Simulation summary

PBEsol predicts that a rutile cell of 8 TiO2 formula units in which zirconium replaces 1 of the titanium atoms ((110) film at +2% biaxial strain, space group Cm, the ideal rutile cell's axes a ≤ b) (remark: not checked against measurements; functionals disagree on how polar it is; for one orientation of the dopants; undoped rutile TiO2 comes out much too soft; includes local shifts around the defects) has a mean polar displacement Δ_Ti along a of 0.026 Å, a b component of the average Ti polar displacement of 0.026 Å and an average c-axis polar displacement of titanium atoms of 0.047 Å.

PBEsol predicts that TiO2 in the rutile structure with Ti partially replaced by Mg and Sb (1 and 2, respectively, in 8 formula units) (most stable arrangement identified, unstressed, Imm2 (No. 44), ideal rutile frame with a ≤ b) (remark: not checked against measurements; its symmetry isn't settled; undoped rutile TiO2 comes out much too soft; includes local shifts around the defects) has a mean polar displacement Δ_Ti along a of 0.000 Å, a b component of the average Ti polar displacement of 0.000 Å and an average c-axis polar displacement of titanium atoms of 0.037 Å.